| Compound | Space group | System | Functional | Remark | Result |
|---|---|---|---|---|---|
| ZrPtSSe3 | P3m1 | +2.25% biaxial strain in the (0001) plane | SCAN+rVV10 | - | strain-induced change in total energy 11.96 meV atom⁻¹; average of the two in-plane principal stresses (tension taken as positive) 3.695 GPa |
| cubic VMnAl₂ | #216 | -3% strain applied along the [110] axis | optB86b-vdW | - | strain-induced change in total energy 5.799 meV atom⁻¹; uniaxial stress (tension positive) -4.692 GPa |
| TlCoCl3 | P63/mmc | -2.4% biaxial strain in the (10-10) plane, other dimensions held | r²SCAN | doubtful: the cells may be in different spin or electronic states, so their differences needn't come from the stated change | strain-induced change in total energy 4.278 meV atom⁻¹; average of the two in-plane principal stresses (tension taken as positive) -1.451 GPa |
| B8 magnesium telluride | - | +4.5% shear deformation between [11̄00] and [112̄0] | r²SCAN+D3(BJ)-ATM | - | strain-induced change in total energy 4.131 meV atom⁻¹; shear stress τ 1.137 GPa |
| In5Ga2P5As2 | R3m | +1.5% biaxial strain in the (0001) plane | r²SCAN | - | strain-induced change in total energy 4.952 meV atom⁻¹; average of the two in-plane principal stresses (tension taken as positive) 2.074 GPa |
| monoclinic ScSbSe₃ | #11 | +2% strain applied along the [100] axis | r²SCAN+D3(BJ) | - | strain-induced change in total energy 2.298 meV atom⁻¹; uniaxial stress (tension positive) 1.391 GPa |
| tetragonal Sr₃Sc₂O₆ | #139 | +2.4% equibiaxial strain in (001), other strain components zero | r²SCAN+rVV10 | - | strain-induced change in total energy 14.79 meV atom⁻¹; average of the two in-plane principal stresses (tension taken as positive) 6.271 GPa |
| half-Heusler YPdSb | F-43m | -2.4% biaxial strain in the (001) plane | optB86b-vdW | - | strain-induced change in total energy 14.08 meV atom⁻¹; average of the two in-plane principal stresses (tension taken as positive) -4.086 GPa |
| wurtzite magnesium selenide | - | -0.75% strain applied along the [112̄0] axis | LDA | - | strain-induced change in total energy 0.194 meV atom⁻¹; uniaxial stress (tension positive) -0.326 GPa |
| orthorhombic tridymite (silica) | #20 | -0.5% (001) biaxial strain | r²SCAN+rVV10 | - | strain-induced change in total energy 0.163 meV atom⁻¹; average of the two in-plane principal stresses (tension taken as positive) -0.375 GPa |
| monoclinic ordered GaAs₀.₅Sb₀.₅ | #8 | +3% strain along the [100] axis, no transverse cell relaxation | GGA-PBEsol | - | strain-induced change in total energy 8.119 meV atom⁻¹; uniaxial stress (tension positive) 3.332 GPa |
| tetragonal LaCu₂BiO₂Se₂ | #99 | +0.5% (100) biaxial strain | MACE-MPA-0 (machine-learned potential) | - | strain-induced change in total energy 0.346 meV atom⁻¹; average of the two in-plane principal stresses (tension taken as positive) 0.609 GPa |
| Ba3In2O6 | I4/mmm | +3% shear strain between [110] and [001] | BEEF-vdW | - | strain-induced change in total energy 1.897 meV atom⁻¹; shear stress τ 1.116 GPa |
| tetragonal Co₂HfSi₂ | #139 | -3% (100) biaxial strain | PET-MAD-S 1.6 (machine-learned potential) | - | strain-induced change in total energy 26.50 meV atom⁻¹; average of the two in-plane principal stresses (tension taken as positive) -11.41 GPa |
| tetragonal ordered AlP₀.₇₅As₀.₂₅ | #115 | +1% (001) biaxial strain | r²SCAN | - | strain-induced change in total energy 1.735 meV atom⁻¹; average of the two in-plane principal stresses (tension taken as positive) 1.311 GPa |
| LuScTe2BrCl | Pmm2 | -1.5% biaxial strain in the (001) plane | r²SCAN+rVV10 | - | strain-induced change in total energy 4.890 meV atom⁻¹; average of the two in-plane principal stresses (tension taken as positive) -1.544 GPa |
| trigonal RaSr₂Se₃ | #164 | +2% (112̄0) biaxial strain | PET-MAD-S 1.6 (machine-learned potential) | - | strain-induced change in total energy 6.223 meV atom⁻¹; average of the two in-plane principal stresses (tension taken as positive) 1.405 GPa |
| monoclinic ZnSeF | #5 | +2.4% (001) biaxial strain | r²SCAN+D3(BJ)-ATM | - | strain-induced change in total energy 4.415 meV atom⁻¹; average of the two in-plane principal stresses (tension taken as positive) 1.404 GPa |
| rhombohedral Ga₃AlBP₅ | #160 | -2.25% strain applied along the [112̄0] axis | PET-MAD-S 1.6+D3(BJ) (machine-learned potential) | - | strain-induced change in total energy 4.457 meV atom⁻¹; uniaxial stress (tension positive) -3.497 GPa |
| B2 RhIn | - | -3% (001) biaxial strain | r²SCAN | doubtful | strain-induced change in total energy -0.635 meV atom⁻¹ |
| LaPtSn | P-6m2 | -3.6% biaxial strain in the (11-20) plane | LDA | doubtful | strain-induced change in total energy 23.20 meV atom⁻¹ |
| Cd3HgSb4As4 | R3m | +4.5% biaxial strain in the (0001) plane | GGA-PBEsol | doubtful | strain-induced change in total energy 22.14 meV atom⁻¹ |
| tetragonal ZnAlBO₄ | #82 | +0.8% (001) biaxial strain | GGA-PBEsol | - | strain-induced change in total energy 0.733 meV atom⁻¹; average of the two in-plane principal stresses (tension taken as positive) 1.458 GPa |
| Mg2CdZnO4 | P-4m2 | +3% biaxial strain in the (001) plane, other dimensions held | r²SCAN | - | strain-induced change in total energy 17.33 meV atom⁻¹; average of the two in-plane principal stresses (tension taken as positive) 7.032 GPa |